Simulation summary

DFT-PBE predicts that the CdCo2Si(110) surface (P4/mmm) (5.9 Å film) has a mean distance to the nearest neighbour of 2.430 Å, a distance between the film's outermost nuclei of 4.392 Å and a shortest distance between two atoms of 2.256 Å.
DFT-PBE gives the CuAl(10-10) surface (R-3m) (4.8 Å film) a mean distance to the nearest neighbour of 2.494 Å, a distance between the film's outermost nuclei of 4.099 Å and a shortest distance between two atoms of 2.486 Å.